DFT results

Task: estimate the r2SCAN+rVV10 result for Pca2₁ Hf₀.₅Zr₀.₅O₂ with 3.12% Ba on cation sites, compensated by vacancies on 1.56% of O sites ((111) film, εxx = εyy = -1%, single SQS cell (Zr₁₆Hf₁₅BaO₆₃), lowest unconstrained switching pathway found, 32 f.u. switched) (remark: not checked against measurements).
Answer: switching barrier 38.1 meV per formula unit

Task: estimate the DFT-PBEsol result for Pca2₁ Hf₀.₅Zr₀.₅O₂ with 12.5% Gd on cation sites, compensated by vacancies on 3.12% of O sites (ε = +2% (biaxial), (001) film, Hf₁₄Zr₁₄Gd₄O₆₂ SQS supercell, uniform P reversal, oxygen moving across the cation planes via a Pbcm structure) (remark: not checked against measurements).
Answer: switching barrier 166.2 meV per formula unit, energy of the reversed state relative to the start, with the dopants left in place 24.7 meV per formula unit and spontaneous polarization (half the charge switched along c) 69.4 μC/cm²

Task: estimate the r2SCAN+rVV10 result for Pca2₁ ZrO₂ with 6.25% Mg on cation sites, compensated by vacancies on 3.12% of O sites (ε = 0% (biaxial), (111) film, Zr₃₀Mg₂O₆₂ SQS supercell, uniform P reversal, spacer and polar layers trading places) (remark: not checked against measurements).
Answer: switching barrier 29.5 meV per formula unit, energy of the reversed state relative to the start, with the dopants left in place 25.6 meV per formula unit, spontaneous polarization (half the charge switched along c) 43.2 μC/cm² and spontaneous polarization (normal to the film) 25.0 μC/cm²

Task: estimate the r2SCAN+rVV10 result for Si-doped, O-deficient polar orthorhombic Pca2_1 Hf₀.₅Zr₀.₅O₂ with Si on 6.25% of cation sites and uncompensated vacancies on 1.56% of O sites (unstressed, a single quasi-random Hf₁₅Zr₁₅Si₂O₆₃ supercell, uniform P reversal in which polar and spacer layers trade places) (remark: not checked against measurements).
Answer: switching barrier 28.0 meV per formula unit, energy of the reversed state relative to the start, with the dopants left in place 8.4 meV per formula unit and spontaneous polarization (half the charge switched along c) 38.2 μC/cm²

Q: What does r2SCAN+rVV10 give for Pca2₁ Hf₀.₂₅Zr₀.₇₅O₂ with 6.25% Sc on cation sites, compensated by vacancies on 1.56% of O sites (cell relaxed to zero stress, single Zr₂₃Hf₇Sc₂O₆₃ SQS, all units switched together via the tetragonal structure) (remark: not checked against measurements)?
A: The switching barrier is 35.2 meV per formula unit, the energy of the reversed state relative to the start, with the dopants left in place is 4.2 meV per formula unit and the spontaneous polarization (half the charge switched along c) is 49.7 μC/cm².

Task: estimate the DFT-PBEsol result for Pca2₁ ZrO₂ with 6.25% La on cation sites, compensated by vacancies on 1.56% of O sites (ε = -1% (biaxial), (111) film, Zr₃₀La₂O₆₃ SQS supercell, uniform P reversal, oxygen moving across the cation planes via a Pbcm structure) (remark: not checked against measurements).
Answer: switching barrier 121.9 meV per formula unit, energy of the reversed state relative to the start, with the dopants left in place 7.5 meV per formula unit and spontaneous polarization (half the charge switched along c) 64.7 μC/cm²

Q: What does DFT (LDA) give for wurtzite Zn0.67Mg0.33O with Be on 4.17% of the cation sites (stress-free, one quasi-random Zn30Mg16Be2O48 cell, uniform polarization reversal through the layered hexagonal structure) (remark: not checked against measurements)?
A: The switching barrier is 67.2 meV per formula unit, the energy of the reversed state relative to the start, with the dopants left in place is -1.1 meV per formula unit and the spontaneous polarization (half the charge switched along c) is 86.0 μC/cm².

Task: estimate the r2SCAN+rVV10 result for In-doped wurtzite Zn₀.₆₇Mg₀.₃₃O with In on 8.33% of cation sites and charge-compensating vacancies on 4.17% of cation sites (fully relaxed, one Zn₂₆Mg₁₆In₄O₄₈ SQS, uniform switching through the layered hexagonal (P6_3/mmc) structure) (remark: not checked against measurements).
Answer: switching barrier 4.2 meV per formula unit, energy of the reversed state relative to the start, with the dopants left in place 0.9 meV per formula unit and spontaneous polarization (half the charge switched along c) 59.6 μC/cm²

Q: What does DFT-PBEsol give for GaN (wurtzite), Ca content 16.7% and Ti content 16.7% of cation sites (biaxially strained (0%) (0001) film, single Ga₃₂Ca₈Ti₈N₄₈ SQS, coherent polarization reversal through the layered hexagonal phase) (remark: not checked against measurements)?
A: The switching barrier is 354.8 meV per formula unit, the energy of the reversed state relative to the start, with the dopants left in place is 0.3 meV per formula unit and the spontaneous polarization (half the charge switched along c) is 120.4 μC/cm².

Q: What does r2SCAN+rVV10 give for Pca2₁ Hf₀.₅Zr₀.₅O₂ with 12.5% Ce on the cation sites ((111) film, εxx = εyy = -2%, single SQS cell (Hf₁₄Zr₁₄Ce₄O₆₄), lowest unconstrained switching pathway found, 32 f.u. switched) (remark: not checked against measurements)?
A: The switching barrier is 17.4 meV per formula unit.

Task: estimate the HSE06 on r2SCAN+rVV10 geometries result for polar orthorhombic (Pca21) Hf0.5Zr0.5O2 with Ca on 6.25% of the cation sites and compensating vacancies on 3.12% of the O sites ((001) film at 0% biaxial strain, one quasi-random Hf15Zr15Ca2O62 cell, uniform polarization reversal through the tetragonal structure) (remark: not checked against measurements).
Answer: switching barrier 41.4 meV per formula unit

Task: estimate the DFT (r2SCAN) result for polar orthorhombic (Pca21) Hf₀.₅Zr₀.₅O₂ with La on 12.5% of the cation sites and W on 6.25% of the cation sites (fully relaxed, one Hf₁₃Zr₁₃La₄W₂O₆₄ SQS, lowest unconstrained polarization switching pathway found for 32 f.u.) (remark: not checked against measurements; the path passes a structure below both polar states).
Answer: switching barrier 2.1 meV per formula unit

Task: estimate the HSE06 on r2SCAN+rVV10 geometries result for polar orthorhombic (Pca21) HfO2 with Nd on 6.25% of the cation sites and compensating vacancies on 1.56% of the O sites ((001) film at -2% biaxial strain, one quasi-random Hf30Nd2O63 cell, uniform polarization reversal with the polar and spacer layers swapping roles) (remark: not checked against measurements).
Answer: switching barrier 67.0 meV per formula unit

Q: What does DFT-PBEsol give for polar orthorhombic (Pca21) HfO2 with Eu on 6.25% of the cation sites and compensating vacancies on 1.56% of the O sites (stress-free, one quasi-random Hf30Eu2O63 cell, uniform polarization reversal with oxygen crossing the cation planes, through Pbcm) (remark: not checked against measurements)?
A: The switching barrier is 159.0 meV per formula unit, the energy of the reversed state relative to the start, with the dopants left in place is 3.7 meV per formula unit and the spontaneous polarization (half the charge switched along c) is 66.9 μC/cm².

Task: estimate the r2SCAN+rVV10 result for Pca2₁ HfO₂ with 6.25% La on cation sites, compensated by vacancies on 1.56% of O sites ((111) film, εxx = εyy = -1%, single SQS cell (Hf₃₀La₂O₆₃), lowest unconstrained switching pathway found, 32 f.u. switched) (remark: not checked against measurements).
Answer: switching barrier 39.8 meV per formula unit

Q: What does DFT-PBEsol give for Pca2₁ Hf₀.₂₅Zr₀.₇₅O₂ with 3.12% Ba on cation sites, compensated by vacancies on 1.56% of O sites (unstressed, a single quasi-random Zr₂₄Hf₇BaO₆₃ supercell, uniform P reversal in which polar and spacer layers trade places) (remark: not checked against measurements)?
A: The switching barrier is 56.1 meV per formula unit, the energy of the reversed state relative to the start, with the dopants left in place is 25.5 meV per formula unit and the spontaneous polarization (half the charge switched along c) is 49.2 μC/cm².

Task: estimate the DFT (r2SCAN) result for the wurtzite polymorph of GaN with P substituting for 4.17 of every 100 anions (stress: 0, cell: Ga₄₈P₂N₄₆, polarization switching: homogeneous, path: via layered hexagonal) (remark: not checked against measurements).
Answer: switching barrier 513.6 meV per formula unit, energy of the reversed state relative to the start, with the dopants left in place 0.0 meV per formula unit and spontaneous polarization (half the charge switched along c) 131.0 μC/cm²

Task: estimate the HSE06 on r2SCAN+rVV10 geometries result for Pca2₁ HfO₂ with 6.25% Sc on cation sites, compensated by vacancies on 1.56% of O sites ((111) film, 0% biaxial strain, Hf₃₀Sc₂O₆₃ SQS cell, homogeneous polarization switching via the tetragonal phase) (remark: not checked against measurements).
Answer: switching barrier 63.7 meV per formula unit

Q: What does HSE06 on r2SCAN+rVV10 geometries give for Al₀.₆₇Sc₀.₃₃N (wurtzite), Ca content 4.17% and Hf content 4.17% of cation sites (fully relaxed, one Al₂₈Sc₁₆Hf₂Ca₂N₄₈ SQS, uniform switching through the layered hexagonal (P6_3/mmc) structure) (remark: not checked against measurements)?
A: The switching barrier is 64.4 meV per formula unit.

Q: What does DFT (r2SCAN) give for polar orthorhombic (Pca21) Hf0.5Zr0.5O2 with Gd on 6.25% of the cation sites and compensating vacancies on 1.56% of the O sites ((001) film at +2% biaxial strain, one quasi-random Hf15Zr15Gd2O63 cell, uniform polarization reversal with oxygen crossing the cation planes, through Pbcm) (remark: not checked against measurements)?
A: The switching barrier is 166.9 meV per formula unit, the energy of the reversed state relative to the start, with the dopants left in place is 5.4 meV per formula unit and the spontaneous polarization (half the charge switched along c) is 71.2 μC/cm².

Task: estimate the DFT-PBEsol result for GaN (wurtzite), Zn content 25% and Sn content 25% of cation sites (fully relaxed, one Ga₂₄Zn₁₂Sn₁₂N₄₈ SQS, uniform switching through the layered hexagonal (P6_3/mmc) structure) (remark: not checked against measurements).
Answer: switching barrier 334.7 meV per formula unit and energy of the reversed state relative to the start, with the dopants left in place 1.4 meV per formula unit

Task: estimate the DFT (LDA) result for Pca2₁ HfO₂ with 12.5% Ti on the cation sites (ε = -2% (biaxial), (001) film, Hf₂₈Ti₄O₆₄ SQS supercell, uniform P reversal, oxygen moving across the cation planes via a Pbcm structure) (remark: not checked against measurements).
Answer: switching barrier 119.4 meV per formula unit, energy of the reversed state relative to the start, with the dopants left in place 0.1 meV per formula unit and spontaneous polarization (half the charge switched along c) 66.2 μC/cm²

Q: What does DFT-PBEsol give for the wurtzite polymorph of Al₀.₆₇Sc₀.₃₃N with As substituting for 2.08 of every 100 anions (fully relaxed, one Al₃₂Sc₁₆N₄₇As SQS, lowest unconstrained polarization switching pathway found for 48 f.u.) (remark: not checked against measurements)?
A: The switching barrier is 56.4 meV per formula unit.

Q: What does r2SCAN+rVV10 give for polar orthorhombic (Pca21) Hf₀.₅Zr₀.₅O₂ with Y on 6.25% of the cation sites and Ta on 6.25% of the cation sites (ε = -2% (biaxial), (001) film, Hf₁₄Zr₁₄Y₂Ta₂O₆₄ SQS supercell, uniform P reversal, oxygen moving across the cation planes via a Pbcm structure) (remark: not checked against measurements)?
A: The switching barrier is 126.9 meV per formula unit, the energy of the reversed state relative to the start, with the dopants left in place is -0.1 meV per formula unit and the spontaneous polarization (half the charge switched along c) is 66.1 μC/cm².

Task: estimate the DFT-PBEsol result for Al₀.₇₅Sc₀.₂₅N (wurtzite), Ca content 4.17% and Si content 4.17% of cation sites (fully relaxed, one Al₃₂Sc₁₂Si₂Ca₂N₄₈ SQS, lowest unconstrained polarization switching pathway found for 48 f.u.) (remark: not checked against measurements).
Answer: switching barrier 71.5 meV per formula unit

Task: estimate the HSE06 on r2SCAN+rVV10 geometries result for Pca2₁ HfO₂ with 6.25% Ti on the cation sites (ε = +2% (biaxial), (001) film, Hf₃₀Ti₂O₆₄ SQS supercell, uniform P reversal, spacer and polar layers trading places) (remark: not checked against measurements; the path passes a structure below both polar states; probably an upper bound; may be too low, as this method's own top may lie elsewhere).
Answer: switching barrier 4.9 meV per formula unit

Q: What does HSE06 on r2SCAN+rVV10 geometries give for Hf,C-codoped wurtzite Al₀.₆₇Sc₀.₃₃N with 4.17% of the cation sites occupied by Hf and 4.17% of the anion sites by C (fully relaxed, one Al₃₀Sc₁₆Hf₂C₂N₄₆ SQS, uniform switching through the layered hexagonal (P6_3/mmc) structure) (remark: not checked against measurements)?
A: The switching barrier is 74.3 meV per formula unit.

Q: What does DFT (LDA) give for the wurtzite polymorph of Al₀.₆₇Sc₀.₃₃N with P substituting for 4.17 of every 100 anions (fully relaxed, one Al₃₂Sc₁₆P₂N₄₆ SQS, lowest unconstrained polarization switching pathway found for 48 f.u.) (remark: not checked against measurements)?
A: The switching barrier is 66.3 meV per formula unit.

Task: estimate the r2SCAN+rVV10 result for wurtzite GaN containing 16.7 at.% indium relative to total cations ((0001) film, εxx = εyy = +2%, single SQS cell (Ga₄₀In₈N₄₈), lowest unconstrained switching pathway found, 48 f.u. switched) (remark: not checked against measurements).
Answer: switching barrier 107.0 meV per formula unit

Task: estimate the DFT (LDA) result for Pca2₁ ZrO₂ with 3.12% Be on cation sites, compensated by vacancies on 1.56% of O sites (ε = 0% (biaxial), (001) film, Zr₃₁BeO₆₃ SQS supercell, uniform P reversal, oxygen moving across the cation planes via a Pbcm structure) (remark: not checked against measurements).
Answer: switching barrier 134.1 meV per formula unit, energy of the reversed state relative to the start, with the dopants left in place 11.3 meV per formula unit and spontaneous polarization (half the charge switched along c) 71.2 μC/cm²

Q: What does DFT-PBEsol give for polar orthorhombic (Pca21) Hf0.5Zr0.5O2 with Mg on 3.12% of the cation sites, compensating vacancies on 1.56% of the O sites and uncompensated vacancies on 1.56% of the O sites (stress-free, one quasi-random Zr16Hf15MgO62 cell, uniform polarization reversal through the tetragonal structure) (remark: not checked against measurements)?
A: The switching barrier is 49.9 meV per formula unit, the energy of the reversed state relative to the start, with the dopants left in place is 12.5 meV per formula unit and the spontaneous polarization (half the charge switched along c) is 50.7 μC/cm².

Q: What does DFT (r2SCAN) give for Pca2₁ Hf₀.₂₅Zr₀.₇₅O₂ with 6.25% Y on cation sites, compensated by vacancies on 1.56% of O sites (cell relaxed to zero stress, single Zr₂₃Hf₇Y₂O₆₃ SQS, all units switched together via the tetragonal structure) (remark: not checked against measurements)?
A: The switching barrier is 36.6 meV per formula unit, the energy of the reversed state relative to the start, with the dopants left in place is 14.4 meV per formula unit and the spontaneous polarization (half the charge switched along c) is 46.7 μC/cm².